Simulation summary

Q: What does r2SCAN give for TaIr3 (P6_3/mmc) (at the lattice parameters of TaNi3)?
A: The phonon-limited basal-plane resistivity at 300 K is 4.399 micro-ohm cm, the phonon-limited electrical resistivity ρ_c at 300 K is 3.319 micro-ohm cm, the λ_e-ph is 0.153 and the electron MFP at 300 K is 33.18 nm.

Task: estimate the r2SCAN result for Au5In (R32).
Answer: phonon-limited basal-plane resistivity at 300 K 9.804 micro-ohm cm, phonon-limited electrical resistivity ρ_c at 300 K 9.760 micro-ohm cm, λ_e-ph 0.480 and electron MFP at 300 K 11.35 nm

Task: estimate the r2SCAN result for ordered Zr0.25Hf0.75N (I4/mmm) (at the lattice parameters of ZrTi3N4).
Answer: phonon-limited basal-plane resistivity at 300 K 8.612 micro-ohm cm, phonon-limited electrical resistivity ρ_c at 300 K 9.372 micro-ohm cm, λ_e-ph 0.679 and electron MFP at 300 K 7.498 nm

Task: estimate the PBEsol result for WRuIr2 (P4/mmm) (at the lattice parameters of WRuNi2).
Answer: phonon-limited basal-plane resistivity at 300 K 6.441 micro-ohm cm, phonon-limited electrical resistivity ρ_c at 300 K 5.950 micro-ohm cm, λ_e-ph 0.254 and electron MFP at 300 K 16.58 nm